a-Ta2O5 slab with 4.7 surface OH per nm², reaction SiMe2(NMe2)2 → SiMe2(NMe2)* + NMe2* (SiMe2(NMe2)2 = bis(dimethylamino)dimethylsilane), A = 1.27 nm² per cell by r2SCAN+rVV10 (remark: one patch of a glass that a learned potential made; the slab has a lower form) => partial charge of the reacting Ta atom at the transition state from Bader analysis 3.00 e, partial charge of the reacting O atom at the transition state from Bader analysis -1.33 e, partial charge of the reacting Si atom at the transition state from Bader analysis 3.04 e, partial charge of the reacting N atom at the transition state from Bader analysis -1.34 e